Calculated properties

## KCl (100)/BaZnF₄ (010) heterointerface
r2SCAN+rVV10 with HSE06 band edges results
valence-band offset (KCl minus BaZnF₄): 1.51 eV
conduction-band offset (KCl minus BaZnF₄): 0.936 eV

## HgCdTe₂ (100) [zincblende (110)]/Bi₂S₃ (100) heterointerface
r2SCAN+rVV10 with HSE06 band edges results
valence-band offset (HgCdTe₂ minus Bi₂S₃): 1.05 eV
conduction-band offset (HgCdTe₂ minus Bi₂S₃): -0.139 eV

## BaWO₄ (001)/Cu₂ZnSnS₄ (001) heterointerface, coincidence cell 2
r2SCAN+rVV10 with HSE06 band edges results
valence-band offset (BaWO₄ minus Cu₂ZnSnS₄): -3.41 eV
conduction-band offset (BaWO₄ minus Cu₂ZnSnS₄): 1.48 eV

## RbHgF₃ (110)/cubic LaAlO₃ (110) heterointerface
r2SCAN+rVV10 with HSE06 band edges results
valence-band offset (RbHgF₃ minus LaAlO₃): -0.898 eV
conduction-band offset (RbHgF₃ minus LaAlO₃): -3.54 eV

## Ibam SiS2(110) on Cmcm Sr2Ta2O7(010), fit 2
r2SCAN+rVV10 with HSE06 band edges results
valence-band offset (SiS₂ minus Sr₂Ta₂O₇): 0.325 eV
conduction-band offset (SiS₂ minus Sr₂Ta₂O₇): -0.157 eV

## Cu₂MgSiS₄ (110)/TbNiSb (100) heterointerface
r2SCAN+rVV10 with HSE06 band edges results
remark: 4f levels left out
valence-band offset (Cu₂MgSiS₄ minus TbNiSb): -1.66 eV
conduction-band offset (Cu₂MgSiS₄ minus TbNiSb): 1.00 eV

## LiAlGe (110)/cubic LaAlO₃ (110) heterointerface
r2SCAN+rVV10 with HSE06 band edges results
valence-band offset (LiAlGe minus LaAlO₃): 3.93 eV
conduction-band offset (LiAlGe minus LaAlO₃): -0.610 eV

## Ca₂Sn (100)/NaMgAs (001) heterointerface
r2SCAN+rVV10 with HSE06 band edges results
valence-band offset (Ca₂Sn minus NaMgAs): 1.47 eV
conduction-band offset (Ca₂Sn minus NaMgAs): 0.0954 eV

## ZnSe (110)/InN (11-20) heterointerface
r2SCAN+rVV10 with HSE06 band edges results
valence-band offset (ZnSe minus InN): 0.445 eV
conduction-band offset (ZnSe minus InN): 2.10 eV

## NaCl (110)/Cu₃VSe₄ (110) heterointerface, coincidence cell 2
r2SCAN+rVV10 with HSE06 band edges results
valence-band offset (NaCl minus Cu₃VSe₄): -3.08 eV
conduction-band offset (NaCl minus Cu₃VSe₄): 1.91 eV

## RbSmO₂ (10-14)/Ge (111) heterointerface, coincidence cell 2
r2SCAN+rVV10 with HSE06 band edges results
remark: 4f levels left out
valence-band offset (RbSmO₂ minus Ge): -2.55 eV
conduction-band offset (RbSmO₂ minus Ge): 1.66 eV

## La₂Hf₂O₇ (110)/GeSe (001) heterointerface
r2SCAN+rVV10 with HSE06 band edges results
valence-band offset (La₂Hf₂O₇ minus GeSe): -3.41 eV
conduction-band offset (La₂Hf₂O₇ minus GeSe): 1.16 eV